Calculated properties

* a-In–Ga–Zn–O with cation ratio In:Ga:Zn = 5:1:6, O atom (bonded to 3 In and 1 Zn; 3.25 Å from the defect) at an O vacancy holding two H (charge +2; as one H on metal and a hydroxyl; the missing O was bonded to 1 In and 2 Zn; nearest metals Zn at 1.9 Å, Zn at 2.0 Å, In at 2.2 Å, Zn at 2.7 Å and Zn at 3.1 Å): LAK on r2SCAN geometries (remark: such values missed their lab check; a learned potential made the glass) ¹⁷O C_Q 2.86 MHz
* non-crystalline As2Se3, one N2 molecule, deepest energy well in a single cell, centered 3.27 Å from the closest atom of the undisturbed matrix, with a closest contact of 3.38 Å between N and Se: r2SCAN on r2SCAN+rVV10 geometries (remark: not checked against measurements; a learned potential made the glass) dissolution energy (referenced to the free gas, negative if favorable) 0.07 eV
* CH3CCH2/Ti5Si3(0001) with mixed Si/Ti termination: r2SCAN+rVV10//rev-vdW-DF2 (remark: the same calculation in rev-vdW-DF2 missed its lab check; run without spin, with rev-vdW-DF2's change with spin added; the program warned about an electronic state; some starts fell apart, so it may be short-lived) formation energy referenced to gas-phase CH4 and H2 1.32 eV
* C substituting for N near the SiO2/GaN interfaces on both polar faces, SiO2/GaN interface 1, gallium-polar (0001) orientation of the GaN, 3.9 Å into the GaN: TASK (remark: one site in one model; one charge is only metastable; the same calculation in HSE06 missed its lab check) thermodynamic charge-state transition energy (+1/0) from the valence band top of GaN -0.15 eV
* HfN (space group Fm-3m), vacancy-mediated Nb diffusion, Hf sublattice, paired with V_Hf, rich limits at the elemental references or the onset of spontaneous vacancy formation, other compounds not considered: RPBE on r2SCAN geometries (remark: the same calculation in r2SCAN missed its lab check; diffusion in real samples may be far faster) activation energy for diffusion including vacancy formation in the hafnium-rich limit 5.02 eV, activation energy for diffusion including vacancy formation in the nitrogen-rich limit 4.26 eV
* the reaction Ni(CH2CHCH2)2* → Ni(CH2CHCH2)* + CH2CHCH2* on Ni-terminated δ-Ni2Si(100) (axes b < a < c) precovered with 2.9 N(CH3)2 per nm², 1.05 nm² cell: RPBE//rev-vdW-DF2 (remark: the layer rearranges into a higher form than its reference, and a lower one may exist; an adsorbed state may be short-lived; DFT didn't follow the whole path; the reactant is unbound in this method, so this means little) activation barrier relative to the adsorbed reactant 0.19 eV
* amorphous ternary oxide containing indium and zinc in a mole ratio of 5 to 1, O atom (bonded to 3 In at 2.04 to 2.28 Å), sample 6, generated by quenching, no defect introduced: LAK on r2SCAN geometries (remark: such values missed their lab check; a learned potential made the glass) ¹⁷O C_Q 4.56 MHz
* hydroxylated rutile SnO2(110), with 4.7 terminal OH and 4.7 bridging OH per nm², ordered monolayer of the aminosilane C8H21NSi (O-H* + R-SiMe2(NMe2) → O-SiMe2R* + HNMe2, R = butyl), 2.33 molecules per nm², 1 per cell: BEEF-vdW on rev-vdW-DF2 geometries (remark: not checked against measurements; sensitive to the slab's thickness) energy of reaction per attached molecule starting from the unfunctionalised substrate and the gas (negative if downhill) -0.85 eV
* acetic acid adsorbed on fluorinated anatase TiO2(001), with 4.7 terminal F per nm², intact molecule, surface coverage 0.78 nm^-2: RPBE-D3//r2SCAN+rVV10 (remark: not checked against measurements; the real surface's reconstruction is left out) E_slab+ads − E_slab − E_ads,free -0.87 eV
* MFM capacitor at V = 0 (film: Pca21 ZrO2 (001), both electrodes: TiN (111) with Ti termination), 8 cation planes thick, rock-salt TiN strained to fit the film, abrupt single-domain model, polarization counted from cubic fluorite, with 1/2 O removed for each outermost cation at its top interface, polarized toward the top interface, at the interface that the polarization points away from: r2SCAN+rVV10 (remark: not checked against measurements) number of contacts per unit area between film O and electrode Ti atoms 22.5 per nm², minimum distance between O in the film and Ti in the electrode 2.08 angstrom, average O(film)–Ti(electrode) bond length 2.15 angstrom, number of contacts per unit area between film Zr and electrode Ti atoms 26.3 per nm², minimum distance between Zr in the film and Ti in the electrode 2.92 angstrom, average Zr(film)–Ti(electrode) bond length 3.45 angstrom
* RuAl (space group Pm-3m), vacancy-mediated Os diffusion, replacing aluminum, with an aluminum-site vacancy as its partner: optB86b-vdW on r2SCAN geometries (remark: not checked against measurements; an upper bound; a lower path may be missing; activation energies built on it missed their lab check) activation energy for migration in three dimensions 4.27 eV, E_saddle,max (solute hops) − E_min (solute–vacancy pair) 2.40 eV
* non-crystalline Si4O5N2, reaction Si-O + HBr → Si-Br + H-O of one molecule with one Si-O bond, initial state with the molecule beside one typical 1.61 Å bond, which joins the target Si (neighbors: 3 O, 1 N) to the leaving O (neighbors: 2 Si, bond angle 149°): r2SCAN+rVV10 (remark: a learned potential made the glass) leaving-group distance d(Si–O_lg) at the attacked Si 1.61 angstrom, Si–Br_mol distance at the attacked Si 3.19 angstrom, internuclear distance r from the transferred H to the Br of the attacking molecule 1.42 angstrom, distance of the transferred hydrogen atom from the leaving oxygen atom 2.28 angstrom
* bare buckled-dimer Si(100), p(2×2) cell, following nitrogen adsorption to 3.4 × 10¹⁴ cm⁻², reaction 1/2 N2(g) → N(surface), A = 1.18 nm² per surface cell: r2SCAN+rVV10 (remark: this method missed its lab check on metals; a rebuilt layer, which a real surface needn't reach) cumulative average reaction energy up to this coverage, starting from zero -1.44 eV, mean energy of reaction for raising the coverage from 1.7 per nm² to this value -1.61 eV
* non-crystalline Y2Si2O7, one Kr atom, at one cell's bottleneck, in a ring of 2 Y, 3 Si and 5 O atoms, centred 1.69 Å from the nearest atom of the undisturbed glass, closest contact Kr to O 2.53 Å, at the transition state: r2SCAN+rVV10 (remark: a learned potential made the glass; bonds of the glass change) Bader atomic charge Q(Kr) 0.00 e, maximum host-atom displacement 1.00 angstrom, distortion energy of the glass matrix 2.24 eV
* a-In–Ga–Zn–O with cation ratio In:Ga:Zn = 3:1:1, Ga atom (bonded to 5 O; to 6 O without the defect; 2.21 Å from the defect) at an O vacancy holding one H (charge +1; as H on metal; the missing O was bonded to 1 In and 2 Ga; nearest metals Ga at 1.9 Å, Ga at 2.2 Å, In at 2.8 Å, In at 3.4 Å and In at 3.5 Å): LAK on r2SCAN geometries (remark: such values missed their lab check; a learned potential made the glass) C_Q(⁷¹Ga) 21.0 MHz
* baddeleyite-type HfO2, pair made of a substitutional Ba impurity at the Hf site and a substitutional Ta impurity at the Hf site, N↑ − N↓ equivalent to 1 μB at q = +2 and 0 μB at q = +1: DFT-r2SCAN (remark: one charge would lose its carrier to a band; from an extrapolated curve; such values missed their lab check) lattice relaxation energy in charge state +2, starting from the relaxed structure of charge state +1 0.93 eV, S_HR in charge state +2, from the geometry of charge state +1 35
* reaction I2* → 2 I* on N-terminated ε-TaN(10-11): harmonic transition-state theory on rev-vdW-DF2 (remark: this method missed its lab check on barriers; no saddle, as the path falls straight to the products; a reactant or product has no intact minimum) log10(k_rev/s⁻¹) at 300 °C, per site at unit coverages -25.4
* HfZrO4 (space group P21), substitutional Rh impurity at the Hf site, atomically ordered alloy: DFT-HSE06 most positive stable charge state 2 e, lower end of the stable charge-state range -5 e
* clean CoSi2(111) surface with Si–Co–Si trilayer termination, C atom (in C8H24N4Ta; bonded to 3 H and N; one of 8 alike) of reacted Ta(NMe2)5 (split into C8H24N4Ta (on Co and Si) and C2H6N (on Si)), θ = 0.91 nm⁻²: PBEsol ΔSCF on r2SCAN+rVV10 geometries (remark: not checked against measurements; other products may be lower) C 1s BE shift (adsorbate-free surface WF added, ref. C bonded to 3 H and N in PDMAT gas) -0.11 eV
* gas-phase dissociation PtMe3(NH2)⁺ → PtMe3 + NH2⁺: ωB97M-V//ωB97X-D3(BJ) (remark: not checked against measurements) dissociation energy at 0 K 6.01 eV
* 4H-SiC, pair made of a substitutional B impurity at the Si site and a substitutional Mg impurity at the Si site, 4H polytype, charge -2, spin 1/2, on the quasi-cubic site of Si and the quasi-cubic site of Si, about C1 symmetry, nucleus: Mg with 4 C at 2.07 to 2.20 Å, part of the defect, 2.2 Å from the atom with the most spin: r2SCAN on HSE06 geometries C_Q(²⁵Mg) 13.8 MHz, ∫(ρ↑ − ρ↓) dV over the atom's Voronoi cell 0.061 electrons
* amorphous Ga-Zn oxide (Ga:Zn = 5:1), Ga atom (bonded to 4 O; 3.91 Å from the defect) at interstitial H (charge -1; as H on metal; nearest metals Ga at 1.6 Å, Ga at 2.3 Å, Ga at 2.6 Å, Ga at 3.0 Å and Ga at 3.2 Å): LAK on r2SCAN geometries (remark: such values missed their lab check; a learned potential made the glass; usually not the lowest form at this charge) C_Q(⁷¹Ga) -20.4 MHz
* O vacancy in the vicinity of the a-SiO2/a-La2O3 interface, 6.0 Å from interface 1 on the amorphous SiO2 side: DFT-HSE06 (remark: one site in one model; this method missed its lab check) thermodynamic transition level ε(+2/0) relative to the valence band maximum of amorphous La2O3 0.30 eV
* bare Ru(0001), one impact of a neutral 25 eV H atom, incident along the normal, on a line that passes 0.77 Å from Ru at the top and 1.30 Å from Ru 2.0 Å below the top, slab at 0 K, depths below the host's highest atom, negative above it: r2SCAN molecular dynamics (remark: one trajectory, not a mean; leaves out the loss to the electrons, which may be larger) substrate kinetic energy E_k at 0.1 fs 0.00 eV, substrate kinetic energy E_k at 1 fs 0.00 eV, substrate kinetic energy E_k at 1.9 fs 0.00 eV, substrate kinetic energy E_k at 2.8 fs 0.00 eV, substrate kinetic energy E_k at 3.8 fs 0.11 eV, substrate kinetic energy E_k at 4.8 fs 0.19 eV
* hydroxylated (101) face of α-cristobalite SiO2 with 4.9 OH nm⁻² present as single silanols, those unreacted O-H bonds that were held in place (4 per cell) around the step O-H* + HfCp(NMe2)3 → O-Hf(C5H5)(NMe2)2* + HNMe2, A_cell = 1.6 nm²: finite-field PBEsol (remark: not checked against measurements; the product may have lower forms; each bond is taken as a local mode) total IR intensity of their stretching modes after the reaction step (electric field normal to the surface) 14 km/mol
* Si2N2O layer on the (001) surface of silicon, Si atom (bonded to 2 N at 1.74 to 1.76 Å and 2 Si at 2.29 to 2.43 Å; 1.0 Å from the defect's centre; 2.6 Å into the amorphous Si2N2O from the interface) at an N vacancy (charge -1; 3.2 Å into the amorphous Si2N2O from the interface) in a stack: PBEsol ΔSCF on HSE06 geometries (remark: atoms' shifts narrowly missed their lab check; one small model of the interface; the frozen core made Si's shifts 12% too large in test molecules; includes this model's interface dipole) Si 2p binding energy shift with respect to the average in the interior of defect-free silicon 1.06 eV, initial-state Si 2p CLS vs. the mean line of the defect-free Si interior 0.20 eV, final-state component of the Si 2p CLS (vs. defect-free Si interior average) 0.86 eV
* Mg3CdTe4 (space group P-43m), substitutional Y impurity at the Cd site, atomically ordered alloy: r2SCAN+rVV10 with HSE06 band edges (remark: a further charge may be stable; this method missed its lab check) most positive stable charge state 1 e, lower end of the stable charge-state range 0.00 e
* TiSi (space group Pnma), vacancy-mediated Rh diffusion, substituting for Ti, with an Ti vacancy partner, cell setting b < c < a: optB86b-vdW on r2SCAN geometries (remark: not checked against measurements; activation energies built on it missed their lab check) E_m along [010] 3.19 eV, upper bound on the migration barrier for three-dimensional diffusion 3.63 eV, E_saddle,max (solute hops) − E_min (solute–vacancy pair) 1.92 eV
* a shorted capacitor of polar (Pca21) Hf0.5Zr0.5O2 (001) between Ta-ended TaN(111) electrodes, 8 cation planes thick, ordered alloy, rock-salt TaN strained to fit the film, abrupt single-domain model, polarization counted from cubic fluorite, with 1 O removed for each outermost cation at its top interface, polarized toward the top interface: r2SCAN+rVV10 (remark: not checked against measurements; an electrode reconstructed) polarisation perpendicular to the film for its central atomic structure at E = 0, relative to Fm-3m fluorite 48.7 μC cm⁻², electric displacement field (D) at the film midplane 47.5 μC cm⁻², strain normal to the interface at the film's mid-thickness, taking bulk with the same in-plane lattice as zero 0.2 %
* atomic B on B-precovered Ir(211) (3.7 B/nm²), lateral cell area: 1.09 nm²: rev-vdW-DF2 (remark: this method missed its lab check on clean surfaces) formation energy referenced to gas-phase BH3 and H2 -1.20 eV, change in adsorption energy relative to the clean surface (positive = weaker binding) 1.03 eV
* free-standing (001) slab of monoclinic (P21/c) Hf0.5Zr0.5O2 with 6 cation layers, alternate Hf and Zr planes, 2×1 cell, no passivation, 2 Gd for Hf and 1 V_O per 53 Å² of cell area, dopants in the topmost cation layer of the face with the lower vacuum level before doping: PBEsol on r2SCAN+rVV10 geometries (remark: the same calculation in r2SCAN+rVV10 missed its lab check) energy of segregation from the middle of the film (negative if exothermic) -0.790 eV per Gd
* shorted capacitor of tetragonal (P42/nmc) HfO2 (100) between RuAl(110) electrodes, 8 cation planes thick, clamped to the polar phase's lattice, pseudocubic indices, fourfold axis in the plane along the polar phase's long axis, CsCl-type RuAl strained to fit the film, abrupt single-domain model, at the wider of its two interfaces: r2SCAN+rVV10 (remark: not checked against measurements; the film's middle turned polar; the film reconstructed here) interplanar distance from the film's interfacial cation layer to the nearest electrode plane 2.57 angstrom, Δz_buckling (first electrode layer) 0.69 angstrom, Bader charge summed over the near half of the electrode, per interface area 2.50 e/nm², mean O Bader charge (outermost O sites of the film) -1.40 e, maximum protrusion of film oxygen beyond the film's outermost cations 1.15 angstrom